Calculated properties

Calculations on C<sub>4</sub>H<sub>10</sub>F<sub>4</sub>GeS<sub>2</sub> (No. 14) (at 3 GPa) with HSE06+D3(BJ) yield a theoretical band gap of 6.06 eV. With HSE06+D3(BJ), we obtain for NbSeTe (No. 1) a theoretical band gap of 0.00 eV. With HSE, we obtain for the barium tungsten oxide Ba<sub>3</sub>W<sub>2</sub>O<sub>9</sub> (No. 166) (at 6 GPa) a theoretical band gap of 4.25 eV. Calculations on Rb2VI5Br (I4mm) with GGA-PBEsol yield a theoretical band gap of 0.00 eV. With GGA-PBEsol, we obtain for Nb<sub>7</sub>Ti intermetallic (No. 139) a theoretical band gap of 0.00 eV. Experimentally, Nb0.875Ti0.125 (alloy, Im-3m) has a band gap of 0 eV (a metal, no gap). Calculations on the lead silver aluminum selenide PbAg<sub>2</sub>AlSe<sub>4</sub> (No. 23) with optB86b-vdW yield a theoretical band gap of 0.00 eV. With HSE, we obtain for Nb<sub>3</sub>W<sub>2</sub>Mo<sub>3</sub> intermetallic (No. 71) (-1% biaxial strain in the (001) plane) a theoretical band gap of 0.00 eV. With HSE, we obtain for ReNi<sub>4</sub> intermetallic (No. 87) a theoretical band gap of 0.00 eV.